Simulation summary

With r²SCAN+U, we obtain for the (0001) facet of trigonal Ta2NiBa3O9 [P-3m1] (terminated by half a layer of Ni, with Ba beneath) an energy separation of unfilled surface states below the conduction-band bottom of 1.23 eV and a directionally averaged tensile surface stress of -1.3 N/m. Calculations on the (130) surface of Na2LiGaAs2 [Cmce] (ending in Na over As, Na, LiGa, As, Na and As) with DFT (r2SCAN) yield an energy separation of unfilled surface states below the conduction-band bottom of 0.17 eV and a directionally averaged tensile surface stress of 0.3 N/m. Calculations on the (01-1) facet of triclinic C18H10CuN4O4 [P-1] (terminated by H (out of CuCONH), with CH, CH (out of C2H), C (out of C2H), N, C, CuCON (out of CuCONH) and C beneath) with r²SCAN+rVV10 yield an energy separation of unfilled surface states below the conduction-band bottom of 0.10 eV and a directionally averaged tensile surface stress of 0.1 N/m. Calculations on the (001) facet of orthorhombic FeNa2KO3 [Pnma] (terminated by 2 Na, with O beneath) with r²SCAN+U yield an energy separation of unfilled surface states below the conduction-band bottom of 1.91 eV and a directionally averaged tensile surface stress of -0.7 N/m. With DFT (r2SCAN), we obtain for the (001) facet of monoclinic Al4BaO7 [C2/c] (O-terminated, with O and Al2O beneath) an energy separation of unfilled surface states below the conduction-band bottom of 0.35 eV and a directionally averaged tensile surface stress of 1.2 N/m. Calculations on the (210) surface of PdP2O6 [Pmna] (ending in half a plane of O over PO) with DFT (r2SCAN) yield an energy separation of unfilled surface states below the conduction-band bottom of 1.03 eV and a directionally averaged tensile surface stress of 0.4 N/m. With r²SCAN+U+rVV10, we obtain for the (20-1) facet of vivianite (Fe3(PO4)2·8H2O) (terminated by 2 H, with 2 O, 2 H, 2 O and P beneath) an energy separation of unfilled surface states below the conduction-band bottom of 0.13 eV and a directionally averaged tensile surface stress of 0.7 N/m. Calculations on the (100) facet of monoclinic CoP2 [P21/c] (P-terminated, with Co beneath) with DFT (r2SCAN) yield an energy separation of unfilled surface states below the conduction-band bottom of 0.50 eV and a directionally averaged tensile surface stress of 0.8 N/m. With DFT (r2SCAN), we obtain for the (100) surface of MgSn2O3 [Pnma] (ending in O over MgSn and Sn) an energy separation of unfilled surface states below the conduction-band bottom of 0.22 eV and a directionally averaged tensile surface stress of 0.1 N/m. Calculations on the (100) facet of orthorhombic BePbF4 [Pnma] (Pb-terminated, with F beneath) with r²SCAN+rVV10 yield an energy separation of unfilled surface states below the conduction-band bottom of 0.97 eV and a directionally averaged tensile surface stress of -0.1 N/m. Calculations on the (010) facet of monoclinic SnMgAsP [Cc] (Mg-terminated, with SnAsP beneath) with r²SCAN+rVV10 yield an energy separation of unfilled surface states below the conduction-band bottom of 0.26 eV and a directionally averaged tensile surface stress of 0.6 N/m. With DFT (r2SCAN), we obtain for the (101) facet of monoclinic Ga2Ca3N4 [C2/c] (Ga-terminated, with N beneath) an energy separation of unfilled surface states below the conduction-band bottom of 0.80 eV and a directionally averaged tensile surface stress of 0.9 N/m. Calculations on the (103) surface of anti-Ruddlesden–Popper Ca4As2O [I4/mmm] (ending in half a plane of Ca over As) with DFT (r2SCAN) yield an energy separation of unfilled surface states below the conduction-band bottom of 0.61 eV and a directionally averaged tensile surface stress of -0.1 N/m. Calculations on the (101) surface of BiGa2S4 [P4/nnc] (ending in half a plane of S over half a plane of Ga, half a plane of S, S, Ga, S and Bi) with DFT (r2SCAN) yield an energy separation of unfilled surface states below the conduction-band bottom of 0.33 eV and a directionally averaged tensile surface stress of 0.0 N/m. Calculations on the (100) surface of Cd2Si2As3P [C2] (ending in half a plane of As over CdSi) with DFT (r2SCAN) yield an energy separation of unfilled surface states below the conduction-band bottom of 0.36 eV and a directionally averaged tensile surface stress of 1.3 N/m. With r²SCAN+U, we obtain for the (0001) facet of MnGeO3 ilmenite (Mn-terminated, with 3 O beneath) an energy separation of unfilled surface states below the conduction-band bottom of 0.16 eV and a directionally averaged tensile surface stress of -0.9 N/m. Calculations on the (001) facet of β-Cu2P2O7 (terminated by half a layer of Cu, with 2 O beneath) with DFT (r2SCAN) yield an energy separation of unfilled surface states below the conduction-band bottom of 0.16 eV and a directionally averaged tensile surface stress of -1.5 N/m. Calculations on the (001) facet of double perovskite CoCa2TeO6 (terminated by half a layer of Ca2O2, with 2 O beneath) with r²SCAN+U yield an energy separation of unfilled surface states below the conduction-band bottom of 0.30 eV and a directionally averaged tensile surface stress of 1.7 N/m. Calculations on the (001) facet of triclinic Cu3As2O8 [P-1] (terminated by 2 O, with Cu beneath) with DFT (r2SCAN) yield an energy separation of unfilled surface states below the conduction-band bottom of 0.31 eV and a directionally averaged tensile surface stress of 1.0 N/m. Calculations on the (110) surface of SrMg2NiF8 [Cmmm] (ending in half a plane of Mg over F) with r²SCAN+U yield an energy separation of unfilled surface states below the conduction-band bottom of 0.14 eV and a directionally averaged tensile surface stress of -0.1 N/m. Calculations on the (01-13) facet of brucite-type NiO2H2 (terminated by H (out of NiH2), with O, NiH (out of NiH2) and O beneath) with r²SCAN+U+rVV10 yield an energy separation of unfilled surface states below the conduction-band bottom of 0.48 eV and a directionally averaged tensile surface stress of 0.4 N/m. With r²SCAN+U, we obtain for the (01-12) facet of rhombohedral CoBa2B6O12 [R-3] (terminated by O (out of BO), with Ba, B (out of BO) and O beneath) an energy separation of unfilled surface states below the conduction-band bottom of 0.21 eV and a directionally averaged tensile surface stress of 1.2 N/m. With r²SCAN+rVV10, we obtain for the (100) facet of cubic TaAu3Te4 [P-43m] (terminated by half a layer of Au, with 2 Te beneath) an energy separation of unfilled surface states below the conduction-band bottom of 0.34 eV and a directionally averaged tensile surface stress of 0.2 N/m. With DFT (r2SCAN), we obtain for the (101) facet of tetragonal Sc2Cu2Sr3O5S2 [I4/mmm] (terminated by half a layer of Sr, with O beneath) an energy separation of unfilled surface states below the conduction-band bottom of 0.30 eV and a directionally averaged tensile surface stress of 0.8 N/m.